Q: What does HSEsol give for a thin (001)-oriented layer of NiCu3 (~13 Å slab cut parallel to {10-10} of the hexagonal parent structure, with In occupying the outermost Cu sites)?
A: The calculated electronic band gap is 0.0 eV.

Task: estimate the PBEsol+U+D3(BJ) result for NdCuSi (P63/mmc).
Answer: calculated electronic band gap 0.0 eV

Task: estimate the HSE06 result for Cs2RbNa15As6 (P31m, trigonal).
Answer: calculated electronic band gap 0.4 eV

Q: What does HSE06 give for Ir2O2F3 (C2/c, monoclinic)?
A: The calculated electronic band gap is 0.0 eV.

Q: What does PBEsol+DMFT give for a (0001) film of TaNb2Co9 (about 12 Å thick (on the ordered crystal's own axes), with Ir for the outermost Co)?
A: The calculated electronic band gap is 0.0 eV.

Task: estimate the HSE06 result for CdTe(001) (Pnma, orthorhombic) (15.3 Å thin film).
Answer: calculated electronic band gap 1.9 eV
In the lab, bulk CdTe (F-43m) shows a band gap of 1.56 eV (bulk).

Task: estimate the LDA result for a (0001) film of V2Ru (about 13 Å thick ({111} on the underlying cubic axes), with Ta for the outermost V).
Answer: calculated electronic band gap 0.0 eV

Task: estimate the r²SCAN result for KCd2Zn2As3 (R-3m, rhombohedral).
Answer: calculated electronic band gap 0.3 eV

Q: What does HISS give for a thin (100)-oriented layer of Sc2Au2Zn3 (film thickness ~9 Å, plane indexed on the ordered lattice, Ag replacing the outermost Au atoms)?
A: The calculated electronic band gap is 0.0 eV.

Task: estimate the GAM result for Na3LiB4C4 (P-6m2).
Answer: calculated electronic band gap 0.3 eV

Task: estimate the r²SCAN result for CsLiTeCl6(11-20) (P312, trigonal) (6.6 Å thin film).
Answer: calculated electronic band gap 1.8 eV

Task: estimate the HSE06 result for Nb6VPd(100) (I4/mmm, tetragonal) (4.6 Å thin film).
Answer: calculated electronic band gap 0.0 eV

Q: What does PBEsol give for PdBiAs(001) (P2_13, cubic) (6.3 Å thin film)?
A: The calculated electronic band gap is 0.0 eV.

Task: estimate the PBEsol result for Fr2TaOCl5 (I4mm, tetragonal).
Answer: calculated electronic band gap 2.7 eV

Q: What does HISS give for MoMn2B4 (Immm, orthorhombic)?
A: The calculated electronic band gap is 0.0 eV.

Q: What does HSEsol give for CdZnO2 (P1)?
A: The calculated electronic band gap is 1.4 eV.

Task: estimate the HSE06+D3(BJ) result for a two-dimensional crystal of HBiSe2O6 (Cmc2_1, orthorhombic) (N = 3 layers).
Answer: calculated electronic band gap 3.5 eV

Task: estimate the HISS result for a thin (100)-oriented layer of PtZn3 (ca. 8 Å thick, outermost platinum exchanged for palladium).
Answer: calculated electronic band gap 0.0 eV

Task: estimate the GW (G0W0 from r2SCAN) result for MgSbTe2Br (C2/m, monoclinic).
Answer: calculated electronic band gap 2.1 eV

Task: estimate the vdW-DF-cx result for a (100) film of MgRh2Zn2 (about 14 Å thick (on the ordered crystal's own axes), with In for the outermost Zn).
Answer: calculated electronic band gap 0.0 eV

Task: estimate the HISS result for the (100) surface of Hf4Ru3Ir (I4/mmm) (11.4 Å film).
Answer: calculated electronic band gap 0.0 eV

Q: What does HSE06 give for a thin (010)-oriented layer of Hf2S3 (ca. 11 Å thick, outermost sulfur exchanged for oxygen)?
A: The calculated electronic band gap is 0.0 eV.

Q: What does HSE06 give for CoNi2Zn(11-20) (R-3m, rhombohedral) (5.0 Å thin film)?
A: The calculated electronic band gap is 0.0 eV.

Task: estimate the vdW-DF3-opt2 result for Tl2ZrF6(10-10) (P-3m1, trigonal) (15.8 Å thin film).
Answer: calculated electronic band gap 5.2 eV

Q: What does r²SCAN give for Zr4PdAu (P4/mmm, tetragonal)?
A: The calculated electronic band gap is 0.0 eV.

Task: estimate the HISS result for MoRu6Al5(001) (Immm, orthorhombic) (19.0 Å thin film).
Answer: calculated electronic band gap 0.0 eV

Task: estimate the evGW0@PBEsol result for Bi2STeI2 (Pm, monoclinic).
Answer: calculated electronic band gap 2.0 eV

Q: What does r²SCAN give for MoReS4 (Pc, monoclinic)?
A: The calculated electronic band gap is 0.0 eV.

Q: What does r²SCAN give for HfTiMoPd (P4mm, tetragonal)?
A: The calculated electronic band gap is 0.0 eV.

Q: What does HISS give for the (110) surface of FrInO2 (I-42d) (15.7 Å film)?
A: The calculated electronic band gap is 3.5 eV.

Task: estimate the r²SCAN result for MgPt2Al(100) (I4/mmm, tetragonal) (6.1 Å thin film).
Answer: calculated electronic band gap 0.0 eV

Task: estimate the HSE12 result for YMn2Si2(100) (I4/mmm, tetragonal) (5.8 Å thin film).
Answer: calculated electronic band gap 0.0 eV